DFT results

r2SCAN meta-GGA run on Fe3CoAl4 (space group Cmmm), (021) surface finished: surface energy = 2.01 J/m²
r2SCAN meta-GGA run on GeTaO4 (space group Pmmn, No. 59) finished: volume = 13.2 Å³ per atom